crystal; case; functional; remark; ΔE_rxn (species adsorbed separately) [eV]
H2O2(ad) → 2 OH(ad) on Ir(111) (CH2CHCH2 precoverage: 2.9 nm⁻²); 1.03 nm² cell; optB88-vdW//rev-vdW-DF2; not checked against measurements; -2.62